tetragonal Ca2Pd4AgSb3 in P-4m2, no. 115; PBEsol; density of states within about 0.4 eV of the Fermi energy: 0.447 states/eV per atom
tetragonal Sc2IrO6 in P4_2/mnm, no. 136, strontium on the scandium site (SrSc), 1 out of 8; vdW-DF-cx; density of states within about 0.4 eV of the Fermi energy: 0.606 states/eV per atom
MgZrPd in P31m, Hf substituting for Zr, 1 in 9; HSE06; density of states within about 0.4 eV of the Fermi energy: 0.660 states/eV per atom
hexagonal Nb3NiSe6 in P6_322, no. 182, cobalt on the nickel site (CoNi), 1 out of 4; PBEsol (remark: not the ground state); density of states within about 0.4 eV of the Fermi energy: 0.601 states/eV per atom; spin polarization near E_F: -1.92 %; net spin magnetisation per cell: 3.662 μ_B; maximum atom-resolved spin moment: 0.613 μ_B
tetragonal Sr2NiAuN in P4/mmm, no. 123, neutral nitrogen vacancy (VN), supercell size: 30 atoms; HSE06; density of states within about 0.4 eV of the Fermi energy: 0.395 states/eV per atom
cubic ScTaCr4 in F-43m, no. 216, neutral scandium vacancy (VSc), supercell size: 24 atoms; TPSS; density of states within about 0.4 eV of the Fermi energy: 1.027 states/eV per atom
rhombohedral Sc7Cl12 in R-3, no. 148; HSEsol; density of states within about 0.4 eV of the Fermi energy: 0.463 states/eV per atom
monoclinic Li4Ba3Bi4 in C2/m, no. 12, neutral bismuth vacancy (VBi) (6-fold site), supercell size: 33 atoms; HSE06; density of states within about 0.4 eV of the Fermi energy: 0.133 states/eV per atom
orthorhombic Ag6ZrSnSe8 in Amm2, no. 38; PBEsol; density of states within about 0.4 eV of the Fermi energy: 0.581 states/eV per atom; Ag3SnSe4–Ag3ZrSe4 mixing energy (I-42m endmembers as reference): 4.338 meV/atom
SrPt4Ga2 in P42/mnm, neutral B interstitial, 28-atom cell; MGGAC; density of states within about 0.4 eV of the Fermi energy: 0.330 states/eV per atom
trigonal ordered Hf0.5Ti0.5S0.25Se1.75 in P3m1, no. 156, neutral sulfur-on-selenium antisite (SSe) (site 5 of 7), supercell size: 36 atoms; optB88-vdW; density of states within about 0.4 eV of the Fermi energy: 0.278 states/eV per atom
NiAl2O4 in I41/amd, Mn substituting for Al, 1 in 8; r²SCAN; density of states within about 0.4 eV of the Fermi energy: 0.436 states/eV per atom; spin polarization near E_F: -99.64 %; net spin magnetisation per cell: 10 μ_B; maximum atom-resolved spin moment: 2.445 μ_B